First-principles data

rev-vdW-DF2 run on NH2* → NH* + H* on Mo(110) (remark: this method missed its lab check) finished: barrier height from the adsorbed reactant to the transition state = 0.52 eV
optB88-vdW//rev-vdW-DF2 run on SiF3CH3* → CH3* + SiF3* on Ru/Si-terminated RuSi(110) with the CsCl structure (remark: the same calculation in rev-vdW-DF2 missed its lab check; DFT didn't follow the whole path) finished: barrier height from the adsorbed reactant to the transition state = 1.31 eV, ETS − E(gas-phase reactant) = 0.94 eV
r2SCAN+rVV10//rev-vdW-DF2 run on reaction TaH3(Cp)* → TaH2(Cp)* + H* on Si-terminated TaSi2(10-12) (remark: the same calculation in rev-vdW-DF2 missed its lab check; the surface itself rearranges) finished: barrier height from the adsorbed reactant to the transition state = 0.37 eV
optB88-vdW//rev-vdW-DF2 run on the reaction MoHCp2* → MoCp2* + H* on Mo/Si-terminated tetragonal MoSi2(110) (remark: the same calculation in rev-vdW-DF2 missed its lab check) finished: barrier height from the adsorbed reactant to the transition state = 0.55 eV
r2SCAN+rVV10//rev-vdW-DF2 run on reaction Co(EtCp)2* → Co(EtCp)* + (EtCp)* on Si-terminated CoSi2(111) (remark: the same calculation in rev-vdW-DF2 missed its lab check; the saddle is mainly another motion than the bond's breaking) finished: barrier height from the adsorbed reactant to the transition state = 2.06 eV, ETS − E(gas-phase reactant) = 0.10 eV
rev-vdW-DF2 run on CH2NCH2* → CH2NCH* + H* on Al/Co-terminated CoAl(110) (remark: this method missed its lab check) finished: barrier height from the adsorbed reactant to the transition state = 0.52 eV
r2SCAN+rVV10//rev-vdW-DF2 run on reaction Al(CH3CH(CH2)CH3)3* → Al(CH3CH(CH2)CH3)2* + CH3CH(CH2)CH3* on Al-terminated Al3Ta(110) (remark: the same calculation in rev-vdW-DF2 missed its lab check) finished: barrier height from the adsorbed reactant to the transition state = 0.04 eV, ETS − E(gas-phase reactant) = -1.27 eV
optB88-vdW//rev-vdW-DF2 run on reaction Si(CH3)3(N(C(CH3)(NCH(CH3)2))(CH(CH3)2))* → Si(CH3)2(N(C(CH3)(NCH(CH3)2))(CH(CH3)2))* + CH3* on Cu(111) (remark: the same calculation in rev-vdW-DF2 missed its lab check; the surface itself rearranges) finished: barrier height from the adsorbed reactant to the transition state = 2.16 eV, ETS − E(gas-phase reactant) = 1.05 eV
r2SCAN+rVV10//rev-vdW-DF2 run on CH2NH(ads) → CH2N(ads) + H(ads) on Si-terminated PtSi(011) (axes b < a < c) (remark: the same calculation in rev-vdW-DF2 missed its lab check) finished: barrier height from the adsorbed reactant to the transition state = 1.62 eV, ETS − E(gas-phase reactant) = -0.72 eV
r2SCAN+rVV10//rev-vdW-DF2 run on loss of one I atom from adsorbed SiBr3I to the surface, forming SiBr3* and I*, on Si-terminated WSi2(112) in the tetragonal phase (remark: the same calculation in rev-vdW-DF2 missed its lab check; an adsorbate has partly split) finished: barrier height from the adsorbed reactant to the transition state = 0.30 eV
r2SCAN+rVV10//rev-vdW-DF2 run on loss of one H atom from adsorbed CH3 to the surface, forming CH2* and H*, on Al-terminated Al3Ti(110) (remark: the same calculation in rev-vdW-DF2 missed its lab check) finished: barrier height from the adsorbed reactant to the transition state = 0.95 eV
RPBE//rev-vdW-DF2 run on CH2CH* → CH2* + CH* step on the Si-terminated ZrSi2(021) slab (bulk axes ordered c < a < b) finished: barrier height from the adsorbed reactant to the transition state = 1.06 eV
rev-vdW-DF2 run on CH3CH* → CH3C* + H* on Al/Rh-terminated RhAl(110) (remark: this method missed its lab check) finished: barrier height from the adsorbed reactant to the transition state = 0.55 eV
optB88-vdW//rev-vdW-DF2 run on SiH3I_ad → SiH2I_ad + H_ad on TiSi2(021) (C49 phase, Si termination, axes b > c > a) (remark: the same calculation in rev-vdW-DF2 missed its lab check; it probably has a faster way to split; further bonds break past the saddle) finished: barrier height from the adsorbed reactant to the transition state = 0.03 eV, ETS − E(gas-phase reactant) = -0.35 eV
optB88-vdW//rev-vdW-DF2 run on formation of CF3C(O)CC(CF3)O* and H* from an adsorbed hfac ligand on the Ir(211) facet, hfac: hexafluoroacetylacetonate (remark: the same calculation in rev-vdW-DF2 missed its lab check) finished: barrier height from the adsorbed reactant to the transition state = 0.80 eV
r2SCAN+rVV10//rev-vdW-DF2 run on TiF2* → TiF* + F* on N/Ti-terminated TiN(100) (remark: the same calculation in rev-vdW-DF2 missed its lab check) finished: barrier height from the adsorbed reactant to the transition state = 1.68 eV
rev-vdW-DF2 run on the reaction cyclo[CCH2CHCHCHCHCHCH]* → cyclo[CCHCHCHCHCHCHCH]* + H* on Al-terminated θ-CuAl2(001) (remark: this method missed its lab check) finished: barrier height from the adsorbed reactant to the transition state = 1.15 eV
rev-vdW-DF2 run on reaction NiCp2* → Ni(cyclo[CCHCHCHCH])(Cp)* + H* on Ni(111) (remark: this method missed its lab check) finished: barrier height from the adsorbed reactant to the transition state = 0.82 eV, ETS − E(gas-phase reactant) = -0.92 eV
rev-vdW-DF2 run on the reaction Sc(acac)* → Sc* + acac* on Al/Sc-terminated Al3Sc(111), acac: acetylacetonate (remark: this method missed its lab check; an earlier saddle may be higher) finished: barrier height from the adsorbed reactant to the transition state = 1.82 eV
r2SCAN+rVV10//rev-vdW-DF2 run on reaction Ni(iPr-amd)2* → Ni(CH3CH(CH3)NC(CH3)NC(CH3)CH3)(iPr-amd)* + H* on Al/Ni-terminated NiAl(110) precovered with 21.9 Ni per nm², 1.64 nm² cell, iPr-amd: N,N'-diisopropylacetamidinate (remark: the same calculation in rev-vdW-DF2 missed its lab check on clean surfaces' barriers; may include the slab's own magnetism; the barrier may be far too high, as the path may not begin at the reactant's lowest pose; the surface itself rearranges) finished: barrier height from the adsorbed reactant to the transition state = 1.01 eV
optB88-vdW//rev-vdW-DF2 run on loss of one F atom from adsorbed SiF2CH3 to the surface, forming SiFCH3* and F*, on Si-terminated NbSi2(10-12) (remark: the same calculation in rev-vdW-DF2 missed its lab check) finished: barrier height from the adsorbed reactant to the transition state = 0.45 eV
RPBE//rev-vdW-DF2 run on reaction Ir(acac)(CO)2* → Ir(CO)2* + acac* on Al/Ir-terminated IrAl(110), acac: acetylacetonate (remark: DFT didn't follow the whole path) finished: barrier height from the adsorbed reactant to the transition state = 1.48 eV, ETS − E(gas-phase reactant) = 0.57 eV
r2SCAN+rVV10//rev-vdW-DF2 run on Ru–PF2 bond cleavage in adsorbed Ru(PF2), giving Ru* + PF2*, on Ru(0001) (remark: the same calculation in rev-vdW-DF2 missed its lab check; the saddle has no imaginary mode on a rigid slab) finished: barrier height from the adsorbed reactant to the transition state = 0.45 eV
RPBE//rev-vdW-DF2 run on the reaction CH3CH2CH* → CH3CH2C* + H* on Rh(211) finished: barrier height from the adsorbed reactant to the transition state = 0.34 eV
RPBE//rev-vdW-DF2 run on dissociation of adsorbed Mo(OH)Cl4 into adsorbed MoCl4 and OH on the Si-terminated Mo3Si(110) surface finished: barrier height from the adsorbed reactant to the transition state = 0.23 eV
optB88-vdW//rev-vdW-DF2 run on decomposition CHOH* → HCO* + H* over MnP-structured RhSi (011), Si termination, axes b < a < c (remark: the same calculation in rev-vdW-DF2 missed its lab check) finished: barrier height from the adsorbed reactant to the transition state = 0.47 eV
RPBE//rev-vdW-DF2 run on the reaction cyclo[CCHCHCHCH]* → CHCHCHCHC* on Co(0001) finished: barrier height from the adsorbed reactant to the transition state = 0.49 eV
optB88-vdW//rev-vdW-DF2 run on ring-opening reaction of cyclo[CCCH2CH2CH(O)CH]* to adsorbed CCH2CH2CH(O)CHC over W(110) (remark: the same calculation in rev-vdW-DF2 missed its lab check) finished: barrier height from the adsorbed reactant to the transition state = 0.81 eV
optB88-vdW//rev-vdW-DF2 run on the reaction Mo(NH)F3* → Mo(HF)NF2* on Mo/N-terminated β-Mo2N(001) (remark: the same calculation in rev-vdW-DF2 missed its lab check) finished: barrier height from the adsorbed reactant to the transition state = 2.17 eV
RPBE//rev-vdW-DF2 run on CHNH* → CNH* + H* on Ni/Si-terminated NiSi(111) finished: barrier height from the adsorbed reactant to the transition state = 1.56 eV
optB88-vdW//rev-vdW-DF2 run on reaction Ni(PF3)* → Ni* + PF3* on Ni-terminated δ-Ni2Si(100) (axes b < a < c) (remark: the same calculation in rev-vdW-DF2 missed its lab check) finished: barrier height from the adsorbed reactant to the transition state = 0.73 eV
RPBE//rev-vdW-DF2 run on reaction Ta((CH3)3CN)(N(CH3)2)(NH3)* → Ta((CH3)3CN)(HN(CH3)2)(NH2)* on N-terminated ε-TaN(10-11) finished: barrier height from the adsorbed reactant to the transition state = 1.46 eV